Computed values

Within RPBE on r2SCAN+rVV10 geometries, a short-circuited Ru(0001)/ZrO2(111)/Ru(0001) capacitor with a polar Pca2_1 film (8 cation planes thick, hcp Ru strained to fit the film, abrupt single-domain model, polarization counted from cubic fluorite) (remark: the same calculation in HSE06 missed its lab check) is found to have an electron barrier (interface that the polarization points away from) of 1.44 eV, an electron barrier (interface that the polarization points toward) of 1.67 eV, a hole barrier (interface that the polarization points away from) of 2.48 eV and a hole barrier (interface that the polarization points toward) of 2.25 eV.
the Mo(110)/wz-Al0.67Sc0.33N(0001)/Mo(110) heterostructure under short-circuit conditions (8 cation planes thick, ordered alloy with zigzag chains of the rarer cation, bcc Mo strained to fit the film, abrupt single-domain model, with 1/3 N added for each outermost cation at its top interface, polarized away from the top interface) was studied in HSE06 band edges on the r2SCAN+rVV10 line-up (remark: this method missed its lab check; an electrode reconstructed), where its electron barrier (interface that the polarization points away from) equals 1.52 eV, its electron barrier (interface that the polarization points toward) equals 1.76 eV, its hole barrier (interface that the polarization points away from) equals 2.72 eV and its hole barrier (interface that the polarization points toward) equals 2.48 eV.
a shorted capacitor of polar (Pca21) Hf0.5Zr0.5O2 (001) between TaC(110) electrodes (8 cation planes thick, ordered alloy, rock-salt TaC strained to fit the film, abrupt single-domain model, polarization counted from cubic fluorite) was studied in PBEsol with a finer k-mesh on r2SCAN+rVV10 geometries (remark: the same calculation in HSE06 missed its lab check), where its electron barrier (interface that the polarization points away from) equals 1.90 eV, its electron barrier (interface that the polarization points toward) equals 0.70 eV, its hole barrier (interface that the polarization points away from) equals 2.11 eV and its hole barrier (interface that the polarization points toward) equals 3.30 eV.
a short-circuited Ru(0001)/Hf0.5Zr0.5O2(111)/Ru(0001) capacitor with a polar Pca2_1 film (6 cation planes thick, ordered alloy, hcp Ru strained to fit the film, abrupt single-domain model, polarization counted from cubic fluorite, with Ta in place of the metal of the electrode's first plane at its top interface, polarized away from the top interface) was studied in r2SCAN+rVV10 (remark: the same calculation in HSE06 missed its lab check; an electrode reconstructed), where its electron barrier (interface that the polarization points away from) equals 1.27 eV, its electron barrier (interface that the polarization points toward) equals 2.03 eV, its hole barrier (interface that the polarization points away from) equals 3.31 eV and its hole barrier (interface that the polarization points toward) equals 2.55 eV.
a shorted capacitor of polar (Pca21) Hf0.5Zr0.5O2 (001) between RuAl(110) electrodes (8 cation planes thick, ordered alloy, CsCl-type RuAl strained to fit the film, abrupt single-domain model, polarization counted from cubic fluorite, with 1/2 O removed and 1/2 N added for each outermost cation at its top interface, polarized toward the top interface) was studied in RPBE on r2SCAN+rVV10 geometries (remark: the same calculation in HSE06 missed its lab check), where its electron barrier (interface that the polarization points away from) equals 1.44 eV, its electron barrier (interface that the polarization points toward) equals 1.48 eV, its hole barrier (interface that the polarization points away from) equals 2.72 eV and its hole barrier (interface that the polarization points toward) equals 2.67 eV.
a shorted capacitor of monoclinic (P21/c) Hf0.5Zr0.5O2 (001) between O-ended IrO2(100) electrodes (8 cation planes thick, ordered alloy, clamped to the polar phase's lattice, twofold axis a along the polar phase's long axis, rutile IrO2 strained to fit the film, abrupt single-domain model) was studied in r2SCAN+rVV10 (remark: the same calculation in HSE06 missed its lab check), where its electron barrier (mean of both interfaces) equals 2.48 eV and its hole barrier (mean of both interfaces) equals 1.88 eV.
a shorted capacitor of polar (Pca21) Hf0.5Zr0.5O2 (001) between Ti-ended TiN(111) electrodes (8 cation planes thick, ordered alloy, rock-salt TiN strained to fit the film, abrupt single-domain model, polarization counted from cubic fluorite, with Ta in place of the metal of the electrode's first plane at its top interface, polarized away from the top interface) was studied in spin-polarized r2SCAN+rVV10 on geometries relaxed without spin (remark: the same calculation in HSE06 missed its lab check; the film became distorted at an interface), where its electron barrier (interface that the polarization points away from) equals 0.97 eV, its electron barrier (interface that the polarization points toward) equals 0.38 eV, its hole barrier (interface that the polarization points away from) equals 3.60 eV and its hole barrier (interface that the polarization points toward) equals 4.20 eV.
(001)-oriented polar orthorhombic Hf0.5Zr0.5O2 (space group Pca2_1) between short-circuited tantalum-terminated TaN(111) electrodes (8 cation planes thick, ordered alloy, rock-salt TaN strained to fit the film, abrupt single-domain model, polarization counted from cubic fluorite, with 1/2 H added for each outermost cation at its top interface, polarized away from the top interface) was studied in RPBE on r2SCAN+rVV10 geometries (remark: the same calculation in HSE06 missed its lab check), where its electron barrier (interface that the polarization points away from) equals 0.78 eV, its electron barrier (interface that the polarization points toward) equals 1.65 eV, its hole barrier (interface that the polarization points away from) equals 3.39 eV and its hole barrier (interface that the polarization points toward) equals 2.52 eV.
a short-circuited Ru(0001)/wurtzite Al0.67Sc0.33N(0001)/Ru(0001) capacitor (8 cation planes thick, ordered alloy with zigzag chains of the rarer cation, hcp Ru strained to fit the film, abrupt single-domain model, with 1 N added for each outermost cation at its top interface, polarized toward the top interface) was studied in PBEsol with a finer k-mesh on r2SCAN+rVV10 geometries (remark: the same calculation in HSE06 missed its lab check), where its electron barrier (interface that the polarization points away from) equals 1.25 eV, its electron barrier (interface that the polarization points toward) equals 1.65 eV, its hole barrier (interface that the polarization points away from) equals 1.64 eV and its hole barrier (interface that the polarization points toward) equals 1.24 eV.
Within HSE06 band edges on the r2SCAN+rVV10 line-up, (001)-oriented polar orthorhombic Hf0.5Zr0.5O2 (space group Pca2_1) between short-circuited oxygen-terminated RuO2(100) electrodes (8 cation planes thick, ordered alloy, rutile RuO2 strained to fit the film, abrupt single-domain model, polarization counted from cubic fluorite, with 1 O added for each outermost cation at its top interface, polarized away from the top interface) (remark: this method missed its lab check; sensitive to spin) is found to have an electron barrier (interface that the polarization points away from) of 4.36 eV, an electron barrier (interface that the polarization points toward) of 2.51 eV, a hole barrier (interface that the polarization points away from) of 1.41 eV and a hole barrier (interface that the polarization points toward) of 3.26 eV.
a shorted capacitor of polar (Pca21) ZrO2 (001) between W(110) electrodes (8 cation planes thick, bcc W strained to fit the film, abrupt single-domain model, polarization counted from cubic fluorite, with 1 O removed for each outermost cation at its top interface, polarized away from the top interface) was studied in PBEsol with a finer k-mesh on r2SCAN+rVV10 geometries (remark: the same calculation in HSE06 missed its lab check), where its electron barrier (interface that the polarization points away from) equals 1.07 eV, its electron barrier (interface that the polarization points toward) equals 1.65 eV, its hole barrier (interface that the polarization points away from) equals 2.78 eV and its hole barrier (interface that the polarization points toward) equals 2.20 eV.
a short-circuited capacitor of tetragonal P4mm PbZr0.5Ti0.5O3(001) with Rh-terminated RhAl(001) electrodes (16 cation planes thick, ending in (Zr,Ti)O2 below and PbO above, ordered alloy, CsCl-type RhAl strained to fit the film, abrupt single-domain model, polarized away from the top interface) was studied in HSE06 band edges on the r2SCAN+rVV10 line-up (remark: this method missed its lab check; the electrode is strained by up to 5.2%; a band edge is near the Fermi level in r2SCAN+rVV10, so carriers may spill into the film), where its electron barrier (interface that the polarization points away from) equals 1.84 eV, its electron barrier (interface that the polarization points toward) equals 0.26 eV, its hole barrier (interface that the polarization points away from) equals 1.72 eV and its hole barrier (interface that the polarization points toward) equals 3.30 eV.